formula & symmetry & method & wavenumber of the lowest-lying optical phonon at the Brillouin zone centre (negative if imaginary) [1/cm] \\
\hline
rhombohedral YIrH$_6$ & R-3m & PET-OMat-S (machine-learned potential) & -59.99 \\